bare W-terminated WC(0001), reaction Mo(CO)6 → MoC4O4* + CO* + CO*, A = 0.88 nm² per cell | RPBE//r²SCAN+rVV10 (remark: not checked against measurements; other bonds change too) | reaction energy from the separated reactants to the adsorbed products, with the surface annealed -2.39 eV
(101) surface of α-cristobalite SiO2 with 4.9 single Si-OH groups per nm², reaction O-H* + Mo(PhEt)2 → O-Mo(PhEt)(PhEt·H)* (Mo(PhEt)2 = bis(ethylbenzene)molybdenum), A = 1.63 nm² per cell | ωB97M-V//r²SCAN+rVV10 (remark: not checked against measurements) | reaction energy before product desorption, relative to the separated reactants -0.63 eV
hydroxylated m-HfO2(-111) (2.3 terminal OH/nm², 2.3 bridging OH/nm²), reaction O-H* + MoF6 → O-MoF5* + HF (with that O pulled off the surface), A = 1.31 nm² per cell | ωB97M-V//r²SCAN+rVV10 (remark: not checked against measurements) | reaction energy from the separated reactants to the separated products -3.01 eV
bare TiN(100) surface, reaction Mo(CO)6 → Mo(CO)5* + CO* at a full inhibitor layer of trimethoxy(phenyl)silane (bound by SiPh(OMe)3 → SiC8H11O2* + CH3O*; 1.1 per nm²), A = 1.78 nm² per cell | r²SCAN+rVV10 (remark: not checked against measurements) | reaction energy before product desorption, relative to the separated reactants -2.07 eV